initially bare Mo(110), then modified (added N: 1.2 per nm²), recoil ejection of Mo from the surface, kick along the outward normal to the Mo atom, which has 10 Mo-Mo and 1 Mo-N bonds to the surface and lies 1.10 Å below the highest atom, 0.84 nm² cell at 0 K, one trajectory after a recoil of 9.643 eV by r2SCAN molecular dynamics → restoring force on Mo at 13.41 fs 2.50 eV/Å, restoring force on Mo at 24.42 fs 1.92 eV/Å, restoring force on Mo at 38.48 fs 1.99 eV/Å, restoring force on Mo at 51.09 fs 2.44 eV/Å, restoring force on Mo at 67.62 fs 2.69 eV/Å, restoring force on Mo at 87.27 fs 2.58 eV/Å